Simulation summary

Within LAK on r2SCAN geometries, an In atom (bonded to 5 O; 2.57 Å from the defect) at interstitial H (charge +1; as a hydroxyl; nearest metals Ga at 2.4 Å, In at 2.6 Å, Ga at 2.8 Å, Ga at 2.9 Å and Zn at 3.0 Å) in InGaZnO4 in the amorphous state (remark: such values missed their lab check, which had only other elements; a learned potential made the glass; includes a lasting rearrangement of the glass) is found to have a QCC C_Q for In-115 of -275 MHz.